When HfSSe (C2/m, #12) (sheared by +2.25% between the [010] and [001] axes) is calculated with PET-OMAD-S+D3(BJ) (machine-learned potential) (remark: without LO-TO splitting), the highest phonon wavenumber at q = 0 (without LO–TO splitting) is 308 cm-1.